{"compound": "Mo", "space_group": "Im-3m", "system": "randomly placed Ta atoms on Mo sites, 25.0 per 100 lattice sites", "method": "PBEsol", "minimum interatomic distance r_min for Ta-Ta pairs [Å]": 2.72, "minimum Ta–Mo nearest-neighbor distance [Å]": 2.66, "minimum interatomic distance r_min for Mo-Mo pairs [Å]": 2.65}